Calculated properties

formula  space group  case  method  remark  result
GeS₂ (amorphous)  -  reaction Ge-S + H2S → Ge-SH + H-S of one molecule with one Ge-S bond, attack on the Ge of an GeS3 unit at one 2.14 Å bond chosen for a low saddle point, leaving S shared by 2 Ge with a bridging angle of 100°  rev-vdW-DF2 on r2SCAN+rVV10 geometries  the same calculation in r2SCAN+rVV10 missed its lab check on reaction energies; a learned potential made the glass; the attacked bond doesn't fully break  net reaction energy E_rxn (reference: molecule in vacuum and empty glass matrix, negative values favorable) -0.84 eV
amorphous Al₂O₃ film on amorphous In₃GaZn₂O₈  -  Ga atom (bonded to 5 O at 1.84 to 2.11 Å; 3.0 Å from the defect's centre; at the interface) at an O vacancy with added N (charge +3; spin moment 2 μB; 1.1 Å into the amorphous In3GaZn2O8 from the interface) in a stack  PBEsol ΔSCF on HSE06 geometries  atoms' shifts narrowly missed their lab check; one small model of the interface; includes a wider rearrangement of the stack; atoms move off their sites  Ga 2p ΔBE, initial-state part (with defect minus without, same atom) 0.66 eV; final-state contribution to the Ga 2p core-level shift relative to the same atom without the defect 0.03 eV
ZrSiO4  I41/amd  Al on Si's site next to F on O's site, charge -1, spin 1/2, about Cs symmetry, nucleus: Al with 3 O at 1.70 to 1.71 Å and 1 F at 1.74 Å, part of the defect, 3.86 Å from the atom with the most spin  HSE06  the sign means little, as η is near 1  ²⁷Al quadrupolar coupling constant 14.7 MHz; EFG asymmetry parameter η 0.90
a-In–Ga–Zn–O with cation ratio In:Ga:Zn = 1:1:4  -  O atom (bonded to 1 In, 1 Ga and 1 Zn; 2.92 Å from the defect) at an O vacancy (charge +2; the missing O was bonded to 1 Ga and 3 Zn; nearest metals Ga at 1.8 Å, Zn at 2.0 Å, Zn at 2.3 Å, Zn at 2.5 Å and Ga at 2.9 Å)  r2SCAN  such values missed their lab check; a learned potential made the glass  ¹⁷O C_Q 5.09 MHz; EFG asymmetry parameter η 0.19
transition state of the gas-phase reaction Ru(C2H5)Cp(CO)2 + HOSiH2OSiH2OH → Ru(OSiH2OSiH2OH)Cp(CO)2 + C2H6  -  singlet path, step 1 of 2; path: proton relay through the neighboring OH; second reactant: a molecular model of a pair of neighbouring silanols; surface modeled: silica  ωB97X-D3(BJ)  -  Ru–O distance (bond formed in the reaction) 4.14 Å; Ru-O MBO (bond formed on reaction) 0.00; H–C distance (bond formed in the reaction) 1.29 Å; H-C MBO (bond formed on reaction) 0.47; H–O distance (bond formed in the reaction) 1.74 Å; H-O MBO (bond formed on reaction) 0.11
anatase TiO₂ supercell of 16 formula units with 2 Ti replaced by Nd and 1 O vacancy  -  lowest in energy of the arrangements tried, cell shape and volume relaxed, space group P1, parent anatase cell axes with a ≤ b  PBEsol  not checked against measurements; the anatase cell is partly reconstructed; an anion lies between two sites, so this means little; functionals give different space groups; includes local shifts around the defects  average a-axis polar displacement of titanium atoms 0.006 Å; average polar displacement of Ti along b 0.017 Å; average Ti polar off-centering along c 0.034 Å
thermal ALD cycle PtF₆ / purge / H₂O / purge for Pt on Pt(111)  -  doses: 10 Pa for 2 s then 100 Pa for 10 s, with 5 s purges  a mean-field microkinetic model on r2SCAN+rVV10//rev-vdW-DF2 (worse than guessing on published processes)  this model missed its lab check; saturation is unsure, as dense layers rebuild the surface; self-limited growth, with solid PtO2 favoured; the outcome rests on a by-product's vapour pressure, which is very unsure  net areal density of Pt atoms added per cycle at 200 °C 1.8 atoms/nm²
atomic Cl adsorbed on Rh(211) precovered with 3.7 P per nm²  -  1.07 nm² cell  optB88-vdW//rev-vdW-DF2  the same calculation in rev-vdW-DF2 missed its lab check on clean surfaces  surface binding energy of the adsorbate, E_b (negative if bound) -3.54 eV; adsorption energy relative to that on the clean surface (positive = destabilized) 0.29 eV
Re  P6₃/mmc  substitutional Cd impurity (Cd(Re))  optB86b-vdW on r2SCAN geometries  not checked against measurements  Cd defect formation energy (reference: elemental bulk Cd) 2.02 eV
tausonite (O₃SrTi)  -  Sr-site Mo (Mo(Sr))  HSE06  a further charge may be stable  q_max (stable charge states) 4 e; minimum stable charge q_min 0.00 e
gas-phase ligand exchange PtH2(MeCp)(CH3) + AlH3 → PtH3(MeCp) + AlH2(CH3)  -  -  ωB97X-D3(BJ)  -  Pt-H bond length in the first product (bond formed by the reaction) 1.55 Å; Mayer's bond order for the new platinum-hydrogen bond in the first-listed product 0.88; first product's Hirshfeld charge on platinum 0.25 e; length of the newly formed Al–C bond in the second product 1.95 Å; Mayer bond order of the second product's new aluminum–carbon bond 1.07; Hirshfeld charge at the Al center of the second product 0.52 e
amorphous SiO₂ surface carrying 4.1 × 10¹⁴ OH/cm²  -  band of the Si-O stretch of OH bonded to Si (mixed with the bend of OH bonded to Si; motion of the slab's own bonds; the higher in wavenumber of 2 such; one mode per cell) at the reacting site after the step O-H* + Si(nPr)Cl3 → O-Si(nPr)Cl2* + HCl, computational cell 1.5 nm² in area  r2SCAN+rVV10  such values missed their lab check in r2SCAN+rVV10; one small patch, and a learned potential made the glass; the product may have lower forms  ν̃_harm 960 cm⁻¹
a-In–Ga–Zn–O with cation ratio In:Ga:Zn = 1:4:1  -  Ga atom (bonded to 5 O at 1.89 to 1.99 Å), melt-quench model no. 3, without defects  r2SCAN  such values missed their lab check; a learned potential made the glass  ⁷¹Ga quadrupole coupling C_Q (eQV_zz/h) 24.4 MHz; EFG asymmetry parameter η 0.33
heavily tellurium-doped β-Ga₂O₃ (C2/m) with dopants occupying 4.17% of the gallium sites (1.6×10²¹ atoms/cm³)  -  charge-neutral periodic doping, site bonded to 6 oxygen atoms, cell fixed to the undoped r2SCAN lattice, dopant site symmetry m, no spin-orbit interaction  TASK on r2SCAN geometries  not checked against measurements; another form is close in energy, and other methods may prefer it  theoretical centroid of the second-lowest majority-spin impurity band in the band gap, measured from the valence band maximum 3.60 eV; theoretical bottom of the second-lowest majority-spin impurity band in the gap above the valence band edge 3.45 eV; theoretical E_top of the second-lowest majority-spin gap impurity band, referenced to E_V 3.68 eV; filling of the second-lowest spin-majority impurity band within the gap 100 %; Te character of the second-lowest majority-spin impurity band in the band gap 54 %; 2nd-lowest majority-spin in-gap IB weight on Te's neighbors 32 %
Ge(100)-2×1 with the dangling bond of every dimer atom saturated by one H  -  etch step (*Ge)2(*GeH)Ge(OH) + H2O(g) + NH3(g) → (*Ge)2Ge(OH)2 + *GeH2 + NH3(g) (H2O breaking the Ge-Ge dimer bond, with NH3 as the proton's relay), simulation box with 1.28 nm² in-plane area  r2SCAN+rVV10  other bonds change too  change in supercell dipole along the outward surface normal, from the pre-reaction surface to the post-reaction surface free of gaseous products 0.09 e Å
Mg-Hf co-doped wurtzite GaN with 16.7% Mg and 16.7% Hf on the cation sites  -  (0001) thin film under 0% biaxial strain, one quasirandom Ga₃₂Mg₈Hf₈N₄₈ supercell  r2SCAN+rVV10  not checked against measurements  kt² 9.1 %